First-principles data

With r2SCAN0, we obtain for CsTa3O12Se2 [P-3m1, no. 164] an E<sub>f</sub> of -2.3 eV/atom.